Computed values

Ca2 O5 S1 Zr2 in Pmn2$_{1}$; PBE; density 4.213 g/cm³; mean distance to the nearest neighbour 2.191 Å; lattice constant a 9.002 Å; lattice constant b 5.727 Å; lattice constant c 5.728 Å; mean distance from O to its 3 nearest neighbours 2.202 Å
bismuth antimonide (BiSb$_{3}$) in R3m, (11$\bar{2}$0) slab, 6.6 Å thick; PBE+D3 (remark: doubtful: it includes the strain energy of another functional's geometry); surface energy 0.6 J/m²
Mo1 S1 Te1 in R3m, 2D slab, 1L nanosheet; r²SCAN+D3(BJ); electron effective mass 0.64 electron masses
W2SnMoS6Se2, sheet; r2SCAN; density of states within about 0.4 eV of the Fermi level 0.348 states/eV per atom